According to r²SCAN on HSE06 geometries, La substituting for Hf in m-HfO2 (charge +2, spin 3/2, about C1 symmetry, nucleus: La with 7 O at 2.34 to 2.42 Å, part of the defect, 4.31 Å from the atom with the most spin) (remark: a lower, rearranged state exists) has a spin density integrated over the atom's Voronoi cell of 0.043 electrons.